Computed values

ordered NaCrP0.25As0.75 (space group Pmm2) was studied in DFT (PBEsol), where its density of states within about 0.4 eV of the Fermi level equals 0.512 states/eV per atom, its spin polarisation near the Fermi level equals -12.05 % and its largest spin moment on one atom equals 2.057 μB.
Hf2W2AlC3 (space group P-3m1) (biaxial ε_∥ = -1.5%, (0001) plane) was studied in DFT (PBE), where its density of states within about 0.4 eV of the Fermi level equals 0.351 states/eV per atom, its energy relative to the unstrained cell equals 8.527 meV/atom and its mean in-plane stress, positive in tension equals -6.950 GPa.
Within DFT (PBEsol), RuCo2PdSi8 (space group Pmmm) is found to have a density of states within about 0.4 eV of the Fermi level of 0.323 states/eV per atom.
Within SCAN, LuCo4P2 (space group P4_2/mnm) is found to have a density of states within about 0.4 eV of the Fermi level of 0.891 states/eV per atom.
Within DFT (PBE), CdCoO2 (space group Pmmm) (on the lattice of CdMnO2) is found to have a density of states within about 0.4 eV of the Fermi level of 0.695 states/eV per atom and a largest spin moment on one atom of 2.494 μB.
AuPdSn2 (space group P-31m) (constrained to the AuCuSn2 lattice) was studied in DFT (PBEsol) (remark: doubtful), where its density of states within about 0.4 eV of the Fermi level equals 0.398 states/eV per atom.
ordered NbS1.25Se0.75 (space group P3m1) ((0001)-plane biaxial strain: +3%, cell clamped out of plane) was studied in PBE+D3(BJ) (remark: doubtful), where its density of states within about 0.4 eV of the Fermi level equals 0.715 states/eV per atom.
TaCr2 (space group P63/mmc) was studied in DFT (r2SCAN), where its density of states within about 0.4 eV of the Fermi level equals 0.843 states/eV per atom.